{"formula": "AlN", "sg": "P6_3mc, hexagonal", "case": "Te substituting for N at an IDB*-type inversion domain boundary on (10-10), in the q = +1 charge state", "xc": "DFT (r2SCAN)", "tellurium Bader net charge at the nearest site to the fault plane [e]": -1.61, "shortest interatomic distance from Te at the site adjacent to the fault plane (closest site) [Å]": 2.367, "net atomic charge of Te from Bader analysis, far from the fault [e]": -1.61, "nearest-neighbor distance of Te far from the fault [Å]": 2.392}
{"formula": "bare Cu(100)", "case": "ordered monolayer of the phosphonic acid C18H39O3P (R-PO(OH)2 → RPO3H* + ½ H2, R = octadecyl), 5.26 molecules per nm², 2 per cell", "xc": "optB88-vdW on rev-vdW-DF2 geometries", "remark": "not checked against measurements; a proton has passed between the heads, so the equation gives their average form", "ΔE_rxn per molecule (vs uncoated surface + gas, negative if favourable) [eV]": -3.96}
{"formula": "Mo", "sg": "Im-3m, cubic", "case": "free-standing (100) slab, 2.37 nm thick,, 15 ML thick", "xc": "DFT (r2SCAN)", "remark": "this method missed its lab check on elements' work functions", "work function [eV]": 3.78}
{"formula": "ZrSiO4", "sg": "I41/amd", "case": "Gd on Si's site", "xc": "DD-RSH-CAM", "remark": "this method missed its lab check; 4f levels left out", "E(+2/+1) - E_VBM [eV]": 2.29, "E_CBM - E(+2/+1) [eV]": 5.68}
{"formula": "Ru2Al3", "sg": "I4/mmm, tetragonal", "case": "Os2Al3-type, uniaxial tension along [001], other stress components relaxed", "xc": "DFT (PBEsol)", "true stress in tension at 15% strain [GPa]": 15.6, "true stress in tension at 17.5% strain [GPa]": 15.8, "true stress in tension at 20% strain [GPa]": 15.5, "true stress in tension at 22.5% strain [GPa]": 14.7}
{"formula": "gas-phase dissociative electron attachment e⁻ + MePO3H2 → CH2P(O)(OH)2⁻ + H", "case": "parent molecule: methylphosphonic acid", "xc": "CCSD(T)//ωB97X-D3(BJ)", "remark": "not checked against measurements", "thermochemical threshold at 0 K [eV]": 2.54}
{"formula": "the gas-phase dissociative ionization e⁻ + MoO(OH)2 → Mo(OH)2⁺ + O + 2 e⁻", "xc": "r2SCAN-D4//ωB97X-D3(BJ)", "remark": "not checked against measurements; a ground state's spin is unsure", "thermochemical threshold at 0 K [eV]": 13.85}
{"formula": "an O vacancy with added H near the interface of amorphous HfO2 on amorphous In3GaZn2O8", "case": "0.5 Å into the amorphous In3GaZn2O8 from interface 1", "xc": "hybrid DFT (HSE06)", "remark": "one site in one model; the passivant doesn't stay bonded at the defect; not checked against measurements", "H binding energy relative to interstitial H 6.3 Å into a-In3GaZn2O8, positive if bound, EF at the CBM of a-In3GaZn2O8 [eV]": -0.15}